Computed values

Formula	Symmetry	Method	Remark	Result
calcium cobalt fluoride CaCoF₅	Immm, No. 71	LDA+U	-	largest spin moment on one atom 3.137 μB
Cd₅Zn₂STe₆	Cm, No. 8	HSE06 hybrid DFT	-	theoretical band gap 1.6 eV
YOBr	P4/nmm, No. 129	rev-vdW-DF2	-	mean electron mass 0.68 m_e
Sc3CrN	Pm-3m	MN15-L	not the ground state	net moment 1.2 μB/atom